Calculated properties

SiHCH3 adsorbed on Ni(111) by rev-vdW-DF2 => net charge of the adsorbed species by Bader analysis 0.50 e, adsorbate-induced work function change, one adsorbate per 0.85 nm² -0.79 eV, ω_max of the adsorbate (harmonic) 3036 cm^-1
the reaction cyclo[C(C)CHCHCHCH]* → CHCHCHC(C)CH* on Ni-terminated δ-Ni2Si(100) (axes b < a < c) by optB88-vdW//rev-vdW-DF2 (remark: the same calculation in rev-vdW-DF2 missed its lab check) => transition-state energy relative to the adsorbed reactant 1.62 eV
gaseous FeCpH(CO)2⁺, doublet, cation of: dicarbonyl(cyclopentadienyl)hydridoiron by r2SCAN-D4//ωB97X-D3(BJ) => change in electronic energy from doublet to quartet 0.81 eV
V3PN in Cmcm by RPBE + Boltzmann transport (remark: the same calculation in r2SCAN missed its lab check; the phonons aren't converged; the mean free path is too short for Boltzmann transport to be reliable) => ρph along the a axis at 673 K 207 micro-ohm cm, b-axis phonon-limited resistivity at 673 K 316 micro-ohm cm, electron-phonon resistivity at 673 K along [001] 145 micro-ohm cm, phonon-limited electrical resistivity at 673 K, averaged over directions 201 micro-ohm cm
an N vacancy near the interface of Si3N4 on the polar faces of GaN, 3.9 Å into the GaN from interface 1, the Ga face, (0001), of GaN against Si3N4, total charge +1, reaction: the N vacancy + H2 → 2 H on its cations by HSE06 (remark: one path at one site in one model; not checked against measurements) => forward reaction barrier 0.18 eV, activation energy of the reverse reaction 2.16 eV, energy of the final state relative to the initial state -1.98 eV
the reaction cyclo[CH2CH2CHCHCH]* → CpH* + H* on Rh(211) by RPBE//rev-vdW-DF2 (remark: not checked against measurements) => ΔEr (each adsorbed species calculated separately) -0.31 eV
a-In-Zn-O (cation ratio In:Zn = 1:1), O atom (bonded to 2 In and 2 Zn; 3.23 Å from the defect) at an O vacancy holding one H (charge +1; as H on metal; the missing O was bonded to 3 In and 1 Zn; nearest metals In at 2.0 Å, In at 2.3 Å, In at 2.5 Å, Zn at 2.6 Å and Zn at 2.6 Å) by r²SCAN (remark: such values missed their lab check; a learned potential made the glass) => nuclear quadrupole coupling constant C_Q of ¹⁷O -2.14 MHz, electric-field-gradient (EFG) asymmetry η 0.88
reaction cyclo[C(CH3)(Si)CHCHCHCH]* → (MeCp)* + Si* on Si-terminated PtSi(011) (axes b < a < c) by r2SCAN+rVV10//rev-vdW-DF2 (remark: not checked against measurements) => ΔEr (each adsorbed species calculated separately) -0.06 eV
Ir (iridium) in Fm-3m, vacancy-assisted Si migration, Ir-site substitutional–vacancy pair, vacancy also on the Ir site by optB86b-vdW on r2SCAN geometries (remark: the same calculation in r2SCAN missed its lab check on differences between solutes) => activation energy for diffusion including vacancy formation, thermal equilibrium vacancies 3.26 eV, diffusion activation energy at constant vacancy concentration 1.51 eV
amorphous InGaZnO₄ bearing 6.9 OH groups per square nanometer, surface O atom (bonded to H, Zn and Ga; donating an H bond to F; 0.5 Å below the adsorbate-free surface's top heavy atom) beside reacted HF (split into F (on Ga) and H (on O)), θ = 0.86 nm⁻² by PBEsol ΔSCF on r2SCAN+rVV10 geometries (remark: its lab check passed, but had no case like this; one small patch, and a learned potential made the glass; the surface is metastable, as it has a lower form; other products may be lower) => O 1s BE (vs. E_vac of the adsorbate-free surface, one-point calibration to experiment) 536.51 eV, EB(O 1s) − EB(substrate O 1s) 1.86 eV
amorphous SiO₂ surface bearing 4.1 OH groups per nm², reaction O-H* + MoO2Cl2 → O-MoO2Cl* + HCl at a full inhibitor layer of (3-aminopropyl)triethoxysilane (bound by APTES + H* → SiC7H18NO2* + C2H6O; 1.4 per nm²), less one molecule per cell,, A = 1.45 nm², P = 10 Pa by transition-state theory on rev-vdW-DF2//r2SCAN+rVV10 (remark: not checked against measurements; one patch of a glass that a learned potential made; the slab has a lower form; with estimated vibrations) => log10(net TOF / s⁻¹) at 250 °C, without competing reactions -3.4, log10(net TOF / s⁻¹) at 400 °C, without competing reactions -2.8, log10(net TOF / s⁻¹) at 550 °C, without competing reactions -2.4
single P-for-Si substitution in the terminating Si plane of ZrSi₂(021), axes c < a < b by rev-vdW-DF2 (remark: this method missed its lab check on pure metals) => P-on-Si defect formation energy E_f (chemical potentials: gas-phase PH₃ − 3/2 H₂ for P, elemental solid for Si) -1.51 eV, segregation energy relative to the equivalent site 5.6 Å below the surface (negative if this site is favored) -0.81 eV
a-Ga-Zn-O (cation ratio Ga:Zn = 1:5), Ga atom (neighbours O at 1.82, 1.83, 1.88 and 1.91 Å; nearest metal Zn at 2.75 Å; 4.31 Å from the defect) at an O vacancy holding one H (charge 0; as H on metal; the missing O was bonded to 2 Ga and 1 Zn; nearest metals Ga at 1.9 Å, Ga at 2.0 Å, Ga at 2.5 Å, Zn at 2.5 Å and Zn at 3.1 Å) by HSE06 on r2SCAN geometries (remark: not checked against measurements; a learned potential made the glass; this method's Ga and In couplings were 30 to 70% too small in two measured radicals; the isotropic part lacks core polarization; this form is never the stable one in HSE06) => isotropic component of the ⁶⁹Ga hyperfine coupling tensor -29.4 MHz, principal ⁶⁹Ga hyperfine coupling constant of smallest magnitude -29.1 MHz, ⁶⁹Ga HFC tensor principal value of intermediate magnitude -29.4 MHz, principal ⁶⁹Ga hyperfine coupling constant of largest magnitude -29.6 MHz
Ge dangling bond with three Ge back-bonds in the near-interface region of Ge(001) covered by GeO₂, 1.5 Å into the Ge from interface 2, total charge 0, reaction: Ge• + HF → Ge-F + H by r2SCAN + transition-state theory with a kT/h prefactor (remark: one path at one site in one model; the released atom ends up bonded, not free; more than one step, with one saddle converged; the reactants have a lower arrangement; not checked against measurements) => log10(kf/s⁻¹) with zero-point energy correction at 125 °C -0.3, log10(kf/s⁻¹) with zero-point energy correction at 400 °C 5.3
bare molybdenum(110), inhibitor layer of pyridine (bound by pyridine → C5H4N* + ½ H2), cell footprint 1.54 nm² by rev-vdW-DF2//r2SCAN+rVV10 (remark: r2SCAN+rVV10 missed its lab check on layers' densities and losses) => ΔE per molecule added, θ = 3.9 → 4.6 nm⁻² -0.82 eV, ΔE per molecule added, θ = 4.6 → 5.2 nm⁻² 0.22 eV
Cu₂O(100) with a bridging OH density of 5.6 nm⁻², as a model of the native oxide on Cu, reaction Mo(MeCp)(CO)2(NO) → Mo(MeCp)(CO)(NO)* + CO (Mo(MeCp)(CO)2(NO) = dicarbonyl(methylcyclopentadienyl)(nitrosyl)molybdenum), A = 1.43 nm², P = 10 Pa by transition-state theory on HSE06-D3(BJ)//r2SCAN+rVV10 (remark: r2SCAN+rVV10 missed its lab check on sticking probabilities; with estimated vibrations) => log10(net TOF / s⁻¹) at 150 °C, without competing reactions -10.8, log10(net TOF / s⁻¹) at 250 °C, without competing reactions -9.1, log10(net TOF / s⁻¹) at 350 °C, without competing reactions -7.9, log10(net TOF / s⁻¹) at 450 °C, without competing reactions -7.0
a-In-Ga-O (cation ratio In:Ga = 1:1), Ga atom (with a share of the trapped electrons; neighbours O at 1.88, 1.91 and 1.95 Å; nearest metal Ga at 2.56 Å; 1.7 Å from the defect) at an O vacancy (charge 0; the missing O was bonded to 1 In and 2 Ga; nearest metals Ga at 1.7 Å, Ga at 1.7 Å, In at 2.5 Å, In at 2.9 Å and Ga at 3.2 Å) by r²SCAN (remark: such values missed their lab check; a learned potential made the glass) => nuclear quadrupole coupling constant C_Q of ⁷¹Ga 19.0 MHz, electric-field-gradient (EFG) asymmetry η 0.72
reaction Co(acac)3(g) + 2 SiH4(g) → CoSi2(s) + 6 C2H4(g) + 3 CO2(g) + 5/2 H2(g), acac: acetylacetonate by ωB97M(2) with measured sublimation enthalpies and rev-vdW-DF2's formation energy of the solid (remark: the same calculation in ωB97M-V missed its lab check) => enthalpy change of the reaction at 298 K 2.05 eV
clean Mo(110) surface versus an a-SiO₂ surface with 4.1 OH groups per nm², initial uptake of (diisopropylamino)silane after the inhibitor aniline (100 Pa; a layer with a one-molecule gap in each cell wherever it stays), precursor gas at 10 Pa by transition-state theory on optB88-vdW//r2SCAN+rVV10 (no better than guessing on published processes) (remark: r2SCAN+rVV10 missed its lab check on sticking probabilities; first steps on ideal surfaces, not a film's selectivity; one patch of a glass that a learned potential made; the reference surface relaxed to a lower form; the slab has a lower form; this approach missed its lab check on selectivity; uptake on Mo(110) may be too high) => log10 of the uptake rate ratio of Mo(110) to SiO₂ at 150 °C 0.0, log10 of the uptake rate ratio of Mo(110) to SiO₂ at 250 °C 0.0, log10 of the uptake rate ratio of Mo(110) to SiO₂ at 350 °C 0.1
Al(MeCp) adsorbed on Al/Sc-terminated Al3Sc(111) by detailed balance with unit sticking on rev-vdW-DF2 (remark: this method missed its lab check on binding energies) => log₁₀ of the desorption rate coefficient in s⁻¹ at 200 °C -2.0, log₁₀ of the desorption rate coefficient in s⁻¹ at 300 °C 1.2, log₁₀ of the desorption rate coefficient in s⁻¹ at 400 °C 3.4
gas-phase dissociative ionization e⁻ + Mo(NtBu)2Cl2 → Mo(NtBu)Cl2 + NtBu⁺ (rearranged) + 2 e⁻ by r2SCAN-D4//ωB97X-D3(BJ) (remark: not checked against measurements; the double hybrid and the other functionals disagree) => 0 K thermochemical threshold energy 10.37 eV
surface dissociation of adsorbed H₂ to 2 adsorbed H atoms on the aluminum-terminated (100) facet of RuAl by r2SCAN+rVV10//rev-vdW-DF2 (remark: not checked against measurements) => ΔEr (each adsorbed species calculated separately) -0.15 eV
O-vacancy defect near the interface of an amorphous SiO₂ film on amorphous InGaZnO₄ (model #2), 4.4 Å deep in a-SiO₂ from interface 1, bonded to 2 Si, for EF at the valence band edge of a-InGaZnO₄ and O₂ molecules as the reservoir by HSE06 (remark: one site in one model; a nearby site is lower; a lower state of another sort isn't counted; not converged with the cell's size; not checked against measurements) => formation energy, charge state +2 2.08 eV
w-AlN:La with La at 16.7% of cation sites, (0001) film, biaxial strain ε = +1%, one quasi-random cation arrangement in an Al₄₀La₈N₄₈ cell by r²SCAN (remark: not checked against measurements) => low-frequency dielectric constant for E ⊥ c, clamped cell 11.44, static dielectric constant along c at fixed strain 13.32
AlN(10-10) with full NH₂ coverage of the surface Al sites and full H coverage of the surface N sites (one per site), reaction N-H* + TiCl4 → N-TiCl3* + HCl (first ligand exchange), cell cross-section 0.93 nm² parallel to the surface by HSE06-D3(BJ)//r2SCAN+rVV10 (remark: r2SCAN+rVV10 missed its lab check on barriers; other bonds change too) => activation barrier relative to the adsorbed state 0.56 eV, transition-state energy relative to the separated reactants -1.34 eV, energy barrier of the reverse surface reaction, from adsorbed products 1.28 eV, overall reaction barrier, maximum energy rise from any state to a subsequent state, including product desorption 1.63 eV
GaEt3 adsorbed on a free monolayer of WSe2, non-dissociative adsorption, θ = 0.66 nm⁻² by ωB97M-V//r2SCAN+rVV10 (remark: not checked against measurements) => adsorption energy (negative if bound) -0.87 eV
Al (aluminium) in Fm-3m, unsupported 2.99-nm-thick nanosheet with (100) faces, made, thickness 15 ML, temperature 300 K, current direction [001] by PBEsol on rescaled r2SCAN geometries (remark: not checked against measurements) => G_ball/W 54.6 G₀/nm, conductance per unit cross-section in the ballistic limit 1.40 ×10¹⁵ S/m², ballistic conductance per unit area relative to bulk 0.907, electrical conductivity normalized to the bulk value for the same constant relaxation time 0.866
nitrogen incorporated in place of oxygen in an amorphous In-Zn-O network (In-to-Zn ratio of 1 to 5), in place of an O atom that was bonded to two Zn (2.00, 2.11 Å) and two In (2.15, 2.21 Å) by r²SCAN (remark: a learned potential made the glass; not checked against measurements, and a related check on crystals missed; one site in one model) => trap level Et − Ev (+/-) 0.83 eV
Y-doped antipolar orthorhombic Pbca Hf₀.₅Zr₀.₅O₂ with 6.25% Y on the cation sites and 1.56% charge-compensating O vacancies on the O sites, polar-phase (111) in-plane lattice, ε∥ = 0%, this phase in its lowest-energy epitaxial orientation, single quasirandom Hf₁₅Zr₁₅Y₂O₆₃ supercell by PBEsol (remark: not checked against measurements) => energy referenced to the polar Pca21 film -10.0 meV per formula unit
H-decorated N dangling bond at an Si–N–Si site close to the Si₃N₄-on-Si(001) interface, 0.6 Å from interface 2 on the amorphous Si₃N₄ side by HSE06 (remark: one site in one model; a lower structure may be missing; not checked against measurements) => binding energy (positive if bound) relative to interstitial H 4.3 Å into the amorphous Si3N4 (Fermi level at the VBM of Si) 1.14 eV, binding energy (positive if bound) relative to interstitial H 4.3 Å into the amorphous Si3N4 (Fermi level at mid-gap of Si) 1.14 eV, binding energy (positive if bound) relative to interstitial H 4.3 Å into the amorphous Si3N4 (Fermi level at the CBM of Si) 0.98 eV
an isolated pair of neutral Fe and Mo atoms, lowest electronic state found, spin-unrestricted by scalar-relativistic LDA (remark: unlike r2SCAN's) => net unpaired electron count at an internuclear distance of 1.1 Å 2
gaseous FeCp(CO), name: carbonyl(cyclopentadienyl)iron by binary-encounter-Bethe (BEB) theory on Hartree-Fock orbitals with an ωB97M-V threshold (remark: not checked against measurements; Hartree-Fock's electronic state may differ from DFT's) => total electron-impact ionization cross section Q_ion(8 eV) 0.0599 Å², total electron-impact ionization cross section Q_ion(10 eV) 0.518 Å², total electron-impact ionization cross section Q_ion(12 eV) 1.34 Å², total electron-impact ionization cross section Q_ion(15 eV) 2.50 Å², total electron-impact ionization cross section Q_ion(20 eV) 5.38 Å², total electron-impact ionization cross section Q_ion(30 eV) 10.2 Å²